{"formula": "the aqueous oxidation of the Si-H bond of Si(OH)3-H by H2O2 with HF", "case": "3 further explicit waters, etchant at 1 mol/L, its parts already together, multistep oxidation", "xc": "ωB97M-V/C-PCM//B3LYP-D4", "remark": "this method missed its lab check", "Gibbs energy barrier at 25 °C (largest rise from the reactants or any minimum reached first) [kJ/mol]": 118.8, "log10 of the Eyring rate per bond in s⁻¹ (25 °C, 1 mol/L of preassociated etchant)": -8.0}
{"formula": "amorphous Si:H at 10 at.% H concentration (cell composition H12Si108)", "case": "reaction Si-Si + CH3OH → Si-OCH3 + H-Si of one molecule with one Si-Si bond, at one typical 2.29 Å bond, attacked Si bonded to 2 H and 2 Si, leaving Si bonded to 4 Si at 101°, 103° and 132° to the bond", "xc": "transition-state theory on r²SCAN+rVV10", "remark": "not checked against measurements; a learned potential made the glass; other bonds change too; some cells of the glass have a lower form; the highest of 2 saddles; the attacked bond doesn't fully break; a higher saddle may lie on the way; no tunnelling or back reaction", "log10 of the rate per bond in s⁻¹ (in equilibrium with the gas at 1 bar, 400 °C)": -15.3, "log10 of the rate per bond in s⁻¹ (in equilibrium with the gas at 1 bar, 900 °C)": -6.9}